Calculations on Cu$_{6}$Ba$_{3}$Si$_{2}$Ge [C2/m] with MS1 (remark: doubtful: it includes the strain energy of another functional's geometry) yield an energy of mixing from BaCu2Si and BaCu2Ge in the R-3m structure of 0.029 meV/atom.